monoclinic ZrO2 in P21/c, F-N pair (F(O)–N(O)), charge +1, spin 1/2, on the O site with 3 Zr at a mean 2.09 Å and the O site with 3 Zr at a mean 2.09 Å, about C1 symmetry, nucleus: Zr with 6 O at 2.06 to 2.30 Å and 1 N at 2.15 Å, 2.15 Å from the atom with the most spin / PBEsol on HSE06 geometries (remark: this charge is never the stable one) / e²qQ/h (⁹¹Zr): -22.1 MHz / spin-up minus spin-down electron count in the atom's Voronoi cell: 0.007 electrons
ordered Hf0.5Zr0.5O2 in Pc, Y dopant on a Hf site (Y(Hf)), polar orthorhombic phase, Hf and Zr in alternate (001) planes, charge 0, spin 1/2, about C1 symmetry, nucleus: Zr with 7 O at 2.05 to 2.23 Å, 3.16 Å from the atom with the most spin / r2SCAN on HSE06 geometries (remark: a lower, rearranged state exists; the defect's images may have set the spin's place) / e²qQ/h (⁹¹Zr): 17.2 MHz / spin-up minus spin-down electron count in the atom's Voronoi cell: -0.006 electrons